Calculated properties

Crystal & Space group & System & Functional & Result \\
\hline
V$_2$Se$_3$ & - & two-dimensional (2D) nanosheet & r²SCAN & cell parameter a 3.213 Å; unit-cell parameter b 18.74 Å; thickness d from the bottommost to the topmost atom 4.439 Å \\
CaMg$_4$Au$_2$ & P4$_2$/mnm & substitutional strontium on the calcium site (SrCa), 1 out of 4 & r²SCAN & cell parameter a 8.332 Å; c-axis length 4.466 Å; avg. dopant–NN distance (18 neighbors) 3.599 Å; per-atom volume change ΔV/V$_0$ 1.026 % \\
Cd$_3$Hg$_2$Se$_2$Te$_3$ & Cm & substitutional zinc on the cadmium site (ZnCd) (next to 4 Te), 1 out of 9 & r²SCAN & cell parameter a 14.96 Å; unit-cell parameter b 4.524 Å; c-axis length 11.02 Å; avg. dopant–NN distance (4 neighbors) 2.652 Å; per-atom volume change ΔV/V$_0$ -1.404 % \\
W$_3$P & C2 & - & r²SCAN & cell parameter a 10.94 Å; unit-cell parameter b 9.824 Å; c-axis length 4.822 Å \\
rocksalt GaTe & Fm$\bar{3}$m & substitutional boron on the tellurium site (BTe), 12.5% B substitution & PBEsol & cell parameter a 5.685 Å; avg. dopant–NN distance (6 neighbors) 2.365 Å; per-atom volume change ΔV/V$_0$ -5.801 % \\
BaGa$_3$Si & I4mm & - & r²SCAN & cell parameter a 4.644 Å; c-axis length 10.15 Å \\
LaYAgZn & P4mm & - & r²SCAN & cell parameter a 3.667 Å; c-axis length 7.446 Å \\
Cu$_3$Sn & P6$_3$/mmc & substitutional rhenium on the copper site (ReCu), 1 out of 18 & r²SCAN & cell parameter a 5.541 Å; c-axis length 4.278 Å; avg. dopant–NN distance (12 neighbors) 2.726 Å; per-atom volume change ΔV/V$_0$ 1.327 % \\